Simulation summary

formula	system	method	remark	intra-adsorbate C–O bond length [Å]
Rh(CH2CHCH2)(CO)2 on the Si-terminated RhSi(011) surface (MnP type, axes b < a < c) with a precoverage of 12.6 H per nm²	1.58 nm² surface supercell	rev-vdW-DF2	the layer rearranges into a higher form than its reference, and a lower one may exist	1.18